DFT results

Mg2PtAl in P6_3/mmc | HSE06 | formation energy per atom -0.80 eV/atom
Mn7Al2 in P-3m1 | r2SCAN (remark: doubtful) | formation energy per atom -0.06 eV/atom
Ga3AlN3As in P3m1 | HSE06 | formation energy per atom -0.34 eV/atom
MgIn2S4 in I-4 | PET-MAD-S 1.6 (machine-learned potential) | formation energy per atom -1.03 eV/atom